HSE06 run on Fe₂KRbSe₄ in C2, lead substituting for iron (site 2 of 2), 1 in 8 finished: calculated largest energy gap near the Fermi level = 1.133 eV, calculated E_gap (HOMO-LUMO) = 1.133 eV, total spin moment per cell = 4 Bohr magnetons, largest single-site spin moment (m_max) = 3.757 Bohr magnetons
SevenNet-l3i5 (machine-learned potential) run on Ge₇Sn₅ in P3, boron substituting for germanium (next to 4 Sn), 1 in 21 finished: substitution energy E_sub = 1.1 eV
rVV10 run on SSe₃Sn₃ in P2₁/m finished: ΔH_f = -0.4 eV/atom
r2SCAN run on As₄Ba₃In₂ in C2/m finished: cell parameter a = 15.08 Å, unit-cell parameter b = 4.480 Å, unit cell dimension c = 10.28 Å, ρ = 5.436 g/cm³, ⟨d_NN⟩ = 2.846 Å, ∠(a, c) of the conventional cell = 124.1 degrees
r2SCAN run on V5Cr in Cmmm, (100) surface, 10.4 Å film finished: vacuum work function = 4.7 eV
r²SCAN+SOC run on As₇Ga₈P in Cmm2, neutral arsenic antisite on the gallium site (site 4 of 4), 32-atom cell, from the pure elements (remark: doubtful: it includes the strain energy of another functional's geometry) finished: defect formation enthalpy ΔH_f = 2.5 eV
LDA+U run on F₆GaRu in R3̄ finished: largest single-site spin moment (m_max) = 0.807 Bohr magnetons
B3LYP run on Al₅GaIn₂N₈ in Cm, neutral native gallium interstitial, 32-atom cell (remark: doubtful) finished: calculated largest energy gap near the Fermi level = 1.278 eV, total spin moment per cell = 0.500 Bohr magnetons, largest single-site spin moment (m_max) = 0.029 Bohr magnetons